Calculated properties

RPA@r2SCAN predicts that S1 Se1 Si1 (space group P2/m, No. 10) has an alloy formation enthalpy from the P$\bar{3}$m1 parent compounds SiS$_2$ and SiSe$_2$ of 19.54 meV per atom.